| crystal | functional | remark | activation energy from the adsorbed reactant [eV] | transition-state energy relative to the gas-phase reactant [eV] |
|---|---|---|---|---|
| CH$_{2}$CHCHCH$_{2}$* → CH$_{2}$CHCCH$_{2}$* + H* on Ir(211) | r2SCAN+rVV10//rev-vdW-DF2 | the same calculation in rev-vdW-DF2 missed its lab check | 0.78 | -3.02 |